Relaxed structures from a DFT study of Cu on Ga's site at the perfect screw dislocation in GaAs (F-43m)

They can include metastable forms and reference structures, such as a clean host or a free molecule. Learned potentials proposed many of the starting structures, and made any amorphous part.

The defect in the dipole's cell (As288CuGa287), relaxed in r2SCAN:
576
Lattice="21.2493 -19.6576 2.0034 20.655 19.6576 -2.0062 0 0 16.0337" pbc="T T T"
Ga 30.106 10.238 -0.982
As 27.776 9.471 -0.761
Ga 13.839 6.888 -0.673
As 13.843 9.342 -0.744
As 25.466 6.192 -0.568
Ga 16.155 10.18 -0.597
Ga 23.124 10.263 -0.572
As 16.151 12.636 -0.564
Ga 25.43 13.56 -0.6
As 18.511 6.125 -0.502
Ga 20.821 6.967 -0.488
As 20.81 9.422 -0.531
As 23.114 12.72 -0.512
Ga 18.46 13.478 -0.477
Ga 18.541 3.673 -0.355
As 18.436 15.931 -0.333
Ga 20.736 16.785 -0.303
Ga 16.429 0.381 -0.04
Ga 40.723 0.402 0.02
As 20.66 19.234 -0.039
As 27.93 -0.374 0.09
Ga 5.789 0.483 0.109
As 25.706 -3.664 0.402
Ga 14.123 -2.953 0.382
As 5.688 2.923 0.382
Ga 35.967 3.605 0.407
Ga 28.01 -2.785 0.486
As 33.658 2.727 0.54
Ga 8.004 3.695 0.62
As 11.854 -3.88 0.691
As 8.009 6.161 0.736
As 30.396 -6.942 0.847
Ga 11.812 -6.295 0.768
Ga 31.285 6.954 0.88
As 10.334 9.4 0.987
As 31.289 9.412 0.971
As 9.46 -6.965 1.112
Ga 10.329 6.938 1.066
Ga 32.7 -6.128 1.193
Ga 28.937 3.768 1.167
As 28.949 6.216 1.202
Ga 12.664 10.177 1.208
As 32.677 -3.635 1.27
As 12.728 2.784 1.333
Ga 26.614 10.285 1.284
As 15.018 6.089 1.376
Ga 24.3 7 1.444
As 17.324 9.379 1.424
As 24.295 9.457 1.417
As 26.615 12.745 1.357
Ga 14.976 13.454 1.424
Ga 7.042 -2.766 1.522
Ga 15.032 3.632 1.524
As 21.99 6.158 1.526
Ga 17.332 6.923 1.477
Ga 19.636 10.218 1.473
As 19.625 12.673 1.52
Ga 21.934 13.516 1.516
As 4.74 -3.638 1.578
Ga 35.011 -2.911 1.579
As 26.646 2.928 1.567
As 10.713 -0.567 1.659
As 19.711 2.852 1.686
Ga 22.012 3.702 1.666
As 21.9 15.969 1.672
As 34.841 -0.463 1.871
Ga 12.947 0.369 1.92
Ga 26.614 0.481 1.884
As 17.504 -0.453 2.029
As 24.357 -0.396 2.015
Ga 2.283 0.439 1.998
Ga 19.797 0.404 1.978
Ga 37.185 0.376 1.991
As 6.96 -0.332 2.091
As 20.005 -16.805 2.283
Ga 22.308 -15.953 2.302
As 22.201 -3.69 2.3
Ga 17.571 -2.904 2.279
Ga 24.506 -2.84 2.336
As 22.282 -13.499 2.441
As 19.921 -6.987 2.444
As 15.27 -3.751 2.404
As 37.16 2.818 2.366
Ga 4.533 3.73 2.404
Ga 17.623 -12.744 2.483
Ga 24.594 -12.663 2.517
As 17.618 -10.285 2.537
As 24.591 -10.206 2.55
Ga 19.932 -9.444 2.491
Ga 15.279 -6.204 2.537
Ga 22.232 -6.144 2.452
As 15.307 -13.585 2.573
As 26.906 -6.909 2.617
As 29.242 -3.636 2.641
Ga 10.612 -2.913 2.61
Ga 26.904 -9.365 2.685
As 9.177 3.013 2.722
Ga 32.52 3.608 2.681
Ga 12.965 -9.475 2.75
As 12.968 -7.026 2.769
Ga 29.238 -6.108 2.804
As 32.468 6.081 2.809
Ga 30.11 10.247 3.027
Ga 9.077 0.608 3.067
As 11.523 6.107 3.139
As 33.914 -7.027 3.189
Ga 8.289 -6.098 3.181
As 30.132 3.008 3.178
Ga 11.525 3.64 3.232
Ga 27.78 7.003 3.244
Ga 13.842 6.916 3.336
As 13.832 9.377 3.263
As 27.783 9.461 3.256
As 8.315 -3.628 3.357
Ga 31.534 -2.957 3.359
As 25.464 6.192 3.446
Ga 16.151 10.191 3.409
Ga 23.119 10.255 3.436
As 16.143 12.648 3.44
Ga 25.425 13.551 3.401
As 18.503 6.113 3.506
Ga 20.814 6.958 3.52
As 20.806 9.414 3.476
As 23.112 12.711 3.493
Ga 18.455 13.485 3.53
As 36.215 -3.747 3.555
Ga 3.545 -2.832 3.641
As 16.219 2.809 3.589
Ga 25.479 3.739 3.57
Ga 38.518 -2.901 3.686
As 23.179 2.889 3.693
Ga 18.529 3.657 3.654
As 18.427 15.941 3.675
Ga 20.728 16.793 3.708
Ga 29.822 0.734 3.802
As 38.445 -0.449 3.928
As 3.389 -0.394 3.983
As 20.953 -0.425 4.01
As 27.74 -0.401 3.997
Ga 16.266 0.371 3.973
Ga 23.226 0.441 3.983
Ga 33.904 0.398 4.048
Ga 40.741 0.404 3.988
As 20.638 19.242 3.979
As 13.938 -0.483 4.071
Ga 5.656 0.44 4.071
As 23.48 -16.771 4.281
Ga 18.82 -15.999 4.316
As 18.735 -3.729 4.298
Ga 21.035 -2.875 4.273
Ga 18.758 -6.183 4.442
As 25.681 -3.653 4.418
Ga 14.078 -2.927 4.389
As 5.71 2.907 4.392
Ga 35.992 3.637 4.438
As 18.798 -13.543 4.466
As 25.76 -13.475 4.528
Ga 21.11 -12.699 4.453
As 21.101 -10.243 4.498
Ga 23.416 -9.405 4.537
As 16.449 -7.025 4.526
As 23.404 -6.948 4.483
Ga 28.002 -2.849 4.533
As 31.697 -0.615 4.466
Ga 14.14 -12.772 4.624
Ga 16.453 -9.48 4.558
Ga 25.719 -6.113 4.578
As 33.681 2.798 4.624
Ga 28.074 -12.658 4.702
As 14.14 -10.318 4.702
As 28.075 -10.206 4.712
As 11.744 -3.662 4.676
Ga 7.998 3.831 4.681
Ga 11.758 -6.147 4.768
As 7.988 6.252 4.76
Ga 30.402 -9.433 4.944
As 30.411 -6.979 4.866
Ga 31.289 6.927 4.885
As 10.34 9.406 5.001
As 31.286 9.391 4.97
As 9.45 -6.947 5.129
Ga 10.334 6.949 5.074
Ga 32.764 -6.309 5.196
As 28.959 6.165 5.215
As 32.807 -3.888 5.278
Ga 28.932 3.71 5.34
Ga 12.668 10.173 5.251
Ga 26.602 10.287 5.285
As 12.722 2.733 5.371
As 15.013 6.071 5.38
As 17.322 9.375 5.427
As 24.289 9.452 5.426
As 26.599 12.74 5.366
Ga 14.984 13.443 5.446
Ga 7.061 -2.809 5.496
Ga 15.029 3.607 5.54
As 21.984 6.158 5.535
Ga 17.327 6.916 5.485
Ga 24.293 6.996 5.458
Ga 19.636 10.218 5.478
As 19.628 12.675 5.523
Ga 21.94 13.521 5.52
As 4.746 -3.654 5.577
Ga 35.08 -2.953 5.582
As 26.623 2.914 5.598
Ga 9.042 0.554 5.672
As 19.709 2.851 5.693
Ga 22.011 3.704 5.678
As 21.911 15.977 5.673
As 35.14 -0.501 5.918
As 17.497 -0.462 5.979
As 6.833 -0.389 6.022
As 24.371 -0.395 6.031
Ga 2.278 0.441 6.039
Ga 19.778 0.402 5.961
Ga 37.386 0.38 6.004
Ga 26.641 0.48 5.985
Ga 12.854 0.328 6.135
As 20.004 -16.807 6.284
Ga 22.307 -15.96 6.303
As 22.198 -3.689 6.317
Ga 17.559 -2.91 6.274
As 22.284 -13.505 6.446
As 15.26 -3.763 6.385
Ga 24.5 -2.839 6.369
As 37.197 2.813 6.374
Ga 4.53 3.729 6.385
Ga 17.628 -12.733 6.495
Ga 24.595 -12.666 6.526
Ga 19.933 -9.44 6.503
As 19.922 -6.984 6.458
Ga 15.274 -6.216 6.532
Ga 22.233 -6.144 6.466
As 15.313 -13.566 6.598
As 17.62 -10.278 6.552
As 24.586 -10.212 6.557
As 26.896 -6.939 6.621
As 29.229 -3.682 6.645
Ga 12.958 -9.487 6.723
Ga 26.905 -9.395 6.689
As 12.957 -7.031 6.714
As 9.171 2.867 6.655
Ga 29.22 -6.141 6.804
Ga 10.61 -3.015 6.823
Ga 32.428 3.641 6.768
As 32.459 6.104 6.837
As 31.674 -0.638 7.007
Ga 30.105 10.23 7.031
As 10.698 -0.591 7.082
As 11.508 6.098 7.144
Ga 8.266 -6.107 7.201
Ga 31.578 -3.068 7.191
Ga 11.48 3.636 7.208
Ga 27.768 7.014 7.24
As 27.774 9.463 7.247
As 33.919 -7.033 7.263
As 30.122 2.847 7.298
Ga 13.84 6.884 7.343
As 13.845 9.336 7.271
As 8.271 -3.65 7.397
Ga 16.156 10.176 7.419
Ga 23.121 10.264 7.445
Ga 25.426 13.565 7.412
As 18.509 6.125 7.515
As 25.46 6.184 7.453
Ga 20.819 6.967 7.531
As 20.807 9.423 7.485
As 16.155 12.632 7.452
As 23.112 12.721 7.504
Ga 18.463 13.476 7.539
As 36.222 -3.76 7.594
Ga 3.559 -2.821 7.641
As 16.242 2.816 7.606
Ga 25.475 3.731 7.619
Ga 38.521 -2.908 7.709
As 23.171 2.887 7.706
Ga 18.54 3.672 7.664
As 18.441 15.93 7.684
Ga 20.74 16.786 7.713
Ga 33.84 0.332 7.864
As 38.465 -0.46 7.999
As 3.485 -0.379 7.995
As 20.917 -0.421 8.016
As 27.778 -0.395 8.019
Ga 16.43 0.38 7.98
Ga 23.204 0.439 7.992
Ga 40.743 0.404 8.027
As 20.664 19.235 7.977
As 14.188 -0.505 8.06
Ga 5.789 0.484 8.124
As 23.473 -16.767 8.292
Ga 18.84 -15.988 8.327
As 18.718 -3.722 8.306
Ga 21.019 -2.871 8.283
As 25.693 -3.663 8.427
Ga 14.122 -2.955 8.399
Ga 29.992 0.55 8.367
As 5.687 2.923 8.399
Ga 35.984 3.611 8.433
As 18.807 -13.536 8.473
As 25.763 -13.474 8.539
Ga 21.117 -12.696 8.459
As 21.105 -10.242 8.505
Ga 23.418 -9.405 8.547
As 16.436 -7.015 8.537
As 23.407 -6.95 8.492
Ga 18.748 -6.177 8.451
Ga 28.005 -2.82 8.531
Ga 14.131 -12.748 8.643
Ga 16.444 -9.472 8.57
Ga 25.722 -6.118 8.586
As 33.676 2.736 8.601
Ga 8.003 3.693 8.637
Ga 28.071 -12.637 8.746
As 14.122 -10.285 8.713
As 28.075 -10.188 8.738
As 11.853 -3.883 8.707
Ga 11.81 -6.298 8.783
As 8.009 6.158 8.753
As 30.407 -6.962 8.874
Ga 31.284 6.959 8.908
Ga 30.409 -9.424 8.958
As 10.336 9.393 9.009
As 31.29 9.416 8.987
As 9.458 -6.971 9.126
Ga 10.329 6.934 9.085
Ga 32.724 -6.182 9.22
As 28.941 6.247 9.214
Ga 12.669 10.159 9.231
As 32.724 -3.708 9.311
Ga 28.954 3.819 9.288
Ga 26.608 10.295 9.288
As 12.728 2.784 9.351
As 15.017 6.09 9.395
As 17.323 9.38 9.443
As 24.293 9.458 9.431
As 26.612 12.752 9.366
Ga 14.983 13.443 9.444
Ga 7.04 -2.765 9.538
Ga 15.031 3.633 9.543
As 21.987 6.158 9.544
Ga 17.331 6.924 9.496
Ga 24.298 7.001 9.467
Ga 19.635 10.219 9.491
As 19.623 12.674 9.54
Ga 21.932 13.518 9.534
As 4.737 -3.634 9.593
Ga 35.048 -2.934 9.593
As 26.665 2.903 9.604
As 10.712 -0.567 9.675
As 19.71 2.852 9.707
Ga 22.012 3.703 9.695
As 21.897 15.97 9.692
As 34.936 -0.486 9.902
Ga 12.946 0.369 9.937
As 24.349 -0.395 10.034
Ga 2.285 0.44 10.014
Ga 19.794 0.405 10.013
Ga 26.622 0.437 9.982
Ga 37.249 0.377 10.004
As 17.502 -0.452 10.053
As 6.957 -0.331 10.109
As 20.011 -16.804 10.298
Ga 22.313 -15.951 10.317
As 22.196 -3.691 10.318
Ga 17.57 -2.903 10.299
As 15.269 -3.751 10.422
Ga 24.498 -2.837 10.367
As 37.178 2.817 10.386
Ga 4.534 3.731 10.421
As 22.284 -13.497 10.457
Ga 17.626 -12.742 10.501
Ga 24.595 -12.662 10.534
Ga 19.932 -9.443 10.508
As 19.92 -6.987 10.461
Ga 22.23 -6.144 10.47
As 15.31 -13.582 10.597
As 17.618 -10.284 10.555
As 24.592 -10.204 10.567
As 26.91 -6.908 10.634
Ga 15.278 -6.204 10.554
Ga 10.612 -2.912 10.626
Ga 26.905 -9.363 10.702
As 29.27 -3.63 10.65
As 9.176 3.012 10.74
Ga 32.477 3.645 10.742
Ga 12.965 -9.475 10.768
As 12.968 -7.025 10.785
Ga 29.24 -6.1 10.814
As 32.479 6.111 10.836
Ga 30.052 0.607 10.956
Ga 30.111 10.26 11.041
Ga 9.076 0.607 11.084
As 33.925 -7.052 11.22
Ga 8.288 -6.096 11.194
As 30.133 3.024 11.248
As 11.523 6.106 11.159
Ga 31.59 -2.939 11.349
Ga 11.525 3.639 11.25
Ga 27.765 7.048 11.254
As 13.832 9.375 11.29
As 27.776 9.493 11.261
As 8.314 -3.626 11.371
Ga 13.842 6.915 11.358
Ga 16.151 10.19 11.431
Ga 25.426 13.551 11.417
As 18.503 6.115 11.524
As 25.467 6.189 11.46
Ga 20.815 6.96 11.539
As 20.807 9.416 11.493
Ga 23.12 10.258 11.452
As 16.142 12.647 11.466
As 23.112 12.712 11.51
As 36.227 -3.761 11.581
As 16.218 2.811 11.607
Ga 25.495 3.729 11.598
Ga 18.453 13.486 11.551
Ga 38.525 -2.905 11.706
Ga 3.543 -2.831 11.659
As 23.189 2.889 11.714
Ga 18.528 3.659 11.673
As 18.422 15.941 11.701
Ga 20.724 16.793 11.73
As 38.462 -0.454 11.957
As 3.385 -0.393 12.003
As 20.976 -0.419 12.036
As 27.939 -0.318 11.963
Ga 16.265 0.373 11.994
Ga 23.261 0.442 12.026
Ga 33.947 0.377 12.032
Ga 40.752 0.404 12.011
As 20.634 19.241 12.007
As 13.937 -0.481 12.09
Ga 5.653 0.441 12.089
As 31.744 -0.606 12.245
As 23.481 -16.77 12.299
Ga 18.832 -15.995 12.333
As 18.74 -3.723 12.316
Ga 21.041 -2.869 12.294
As 25.702 -3.634 12.425
Ga 14.079 -2.924 12.407
As 5.709 2.908 12.409
As 18.804 -13.539 12.482
As 25.76 -13.474 12.545
Ga 21.115 -12.695 12.47
As 21.106 -10.238 12.514
As 16.454 -7.017 12.543
As 23.412 -6.939 12.498
Ga 18.763 -6.177 12.46
Ga 28.009 -2.762 12.497
Ga 35.992 3.639 12.452
Ga 14.147 -12.756 12.647
Ga 16.458 -9.471 12.576
Ga 23.42 -9.397 12.554
Ga 25.726 -6.093 12.591
As 33.695 2.791 12.63
Ga 28.074 -12.656 12.718
As 14.147 -10.304 12.721
As 28.074 -10.205 12.728
As 11.745 -3.657 12.692
Ga 7.997 3.833 12.698
Ga 11.759 -6.141 12.784
As 7.987 6.254 12.777
As 30.407 -6.972 12.88
Ga 31.287 6.965 12.902
Ga 30.4 -9.426 12.959
As 10.337 9.413 13.017
As 31.291 9.421 12.986
As 9.451 -6.937 13.143
Ga 10.333 6.955 13.091
Ga 32.762 -6.309 13.213
As 28.948 6.245 13.208
As 32.807 -3.901 13.284
Ga 28.945 3.811 13.317
Ga 12.663 10.184 13.274
Ga 26.603 10.291 13.307
As 12.721 2.734 13.389
As 15.013 6.072 13.4
As 17.323 9.376 13.447
As 24.291 9.455 13.441
As 26.6 12.743 13.384
Ga 7.061 -2.809 13.512
Ga 17.327 6.917 13.503
Ga 24.298 7 13.47
Ga 19.637 10.219 13.497
As 19.628 12.676 13.543
Ga 14.974 13.452 13.468
Ga 21.94 13.521 13.539
As 4.746 -3.654 13.594
Ga 35.068 -2.957 13.592
As 26.665 2.92 13.607
Ga 15.029 3.608 13.559
As 21.987 6.159 13.55
Ga 9.041 0.555 13.69
As 19.71 2.852 13.709
Ga 22.013 3.705 13.691
As 21.911 15.977 13.692
As 35.137 -0.51 13.935
As 17.504 -0.458 13.996
As 6.832 -0.389 14.039
As 24.487 -0.367 14.039
Ga 19.788 0.403 13.978
Ga 37.375 0.375 14.025
Ga 26.826 0.473 14.013
Ga 2.275 0.44 14.062
Ga 12.851 0.329 14.152
As 20.008 -16.807 14.303
Ga 22.309 -15.958 14.321
As 22.22 -3.675 14.331
Ga 17.565 -2.905 14.292
As 15.265 -3.755 14.402
Ga 24.526 -2.813 14.378
As 37.195 2.811 14.388
Ga 4.53 3.73 14.403
As 22.286 -13.504 14.464
Ga 17.634 -12.728 14.511
Ga 24.596 -12.663 14.543
Ga 19.939 -9.433 14.519
As 19.931 -6.976 14.474
Ga 15.28 -6.208 14.548
Ga 22.243 -6.132 14.48
As 15.322 -13.56 14.615
As 17.626 -10.271 14.568
As 24.587 -10.209 14.574
As 26.896 -6.931 14.633
As 29.22 -3.653 14.626
Ga 12.965 -9.469 14.739
Ga 26.905 -9.387 14.703
As 12.962 -7.016 14.73
As 9.171 2.868 14.671
Ga 32.434 3.696 14.748
Ga 29.213 -6.105 14.806
Ga 10.611 -3.013 14.84
As 31.563 -0.563 14.77
As 32.481 6.148 14.842
Ga 31.559 -2.967 15.133
As 10.697 -0.589 15.1
Ga 8.268 -6.104 15.219
As 30.139 2.964 15.205
Ga 11.48 3.639 15.225
As 11.508 6.101 15.159
As 33.908 -7.021 15.288
Ga 27.777 7.024 15.262
As 8.272 -3.648 15.414
Cu 29.789 0.719 15.415
As 36.201 -3.752 15.619
As 16.243 2.816 15.622
Ga 25.476 3.738 15.59
Ga 38.502 -2.906 15.731
Ga 3.56 -2.824 15.66
As 23.176 2.888 15.715
Ga 33.708 0.297 15.809
As 38.44 -0.459 16.03
As 3.486 -0.381 16.015
As 20.946 -0.415 16.023
Ga 23.247 0.436 15.978
As 14.188 -0.503 16.076
As 23.473 -16.767 16.311
Ga 18.836 -15.989 16.344
As 18.729 -3.715 16.321
Ga 21.032 -2.864 16.293
As 18.808 -13.536 16.49
Ga 21.117 -12.696 16.476
As 21.106 -10.242 16.522
As 23.409 -6.95 16.508
Ga 18.756 -6.169 16.466
As 25.763 -13.472 16.556
Ga 16.454 -9.459 16.585
Ga 23.418 -9.404 16.563
As 16.445 -7.005 16.553
Ga 25.722 -6.113 16.598
Ga 14.145 -12.72 16.654
As 14.134 -10.263 16.727
Ga 28.071 -12.632 16.763
As 28.075 -10.182 16.753
Ga 30.407 -9.408 16.971
